With rVV10, we obtain for an atomically thin sheet of ZrS₂I₂ [C2/m] (1 layer) a formation energy of -1.15 eV/atom. With PBEsol, we obtain for nickel at the magnesium position in anti-bixbyite trimagnesium dinitride (1 in 24) a net spin moment of the cell of 2 μB and a largest spin moment on one atom of 1.235 μB. With r²SCAN, we obtain for iridium at the copper position in B2 PdCu [Pm-3m] (1 in 16) a substitution energy of 1.39 eV. Calculations on Nb₂V₃Rh [P6₃/mmc] with r²SCAN yield a density of states within about 0.4 eV of the Fermi level of 0.991 states/eV per atom.